1. Si(110), with one F on each top Si atom, etch step H(g) → H (on the site's own Si), with none of the surface's bonds parted (the first reaction of H• near the Si-Si chain bond of (*Si)(*SiF)2SiF), 1.25 nm² cell: r²SCAN+rVV10 equilibrium length of the product's new Si-H bond 1.54 Å